PET-OMat-S (machine-learned potential) gives Ga4Pd3CoSr2 (space group P-4m2) (remark: doubtful: it relaxed to a cell whose proportions differ from the given one's by over 8%; without LO-TO splitting) an ω_max(Γ) of 232 1/cm.